Computed values

Calculations on Ga5AsSb4 [Imm2] with HSEsol yield a calculated band gap of 0.6 eV. Experimentally, GaAs0.2Sb0.8 (alloy, F-43m) has a band gap of 0.68 eV (polycrystal, 300 K, optical).